Calculated properties

## a-InGaZnO4 (cooling rate 270 K/ps), Ga atom (bonded to 5 O; 3.33 Å from the defect) at an O vacancy holding one H (charge -1; as H on metal; the missing O was bonded to 2 In and 2 Ga; nearest metals Ga at 2.1 Å, In at 2.4 Å, Ga at 2.4 Å, In at 2.8 Å and In at 3.2 Å)
r2SCAN results
remark: such values missed their lab check; a learned potential made the glass; it may ionize in a larger cell; metals trap two of the electrons, and in HSE06 such forms are almost never as stable as charge +1; includes a lasting rearrangement of the glass
NQCC C_Q for Ga-71: 15.7 MHz
asymmetry parameter η of the electric field gradient tensor: 0.86